First-principles data

Crystal	Symmetry	Case	Theory	Result
SnPbMg2Se2Te2	P3m1	2 + 2 superlattice	GLLB-SC	computed bandgap 1.78 eV
trigonal YCu3As2	P-3m1, no. 164	-	SCAN+rVV10	formation energy -0.57 eV per atom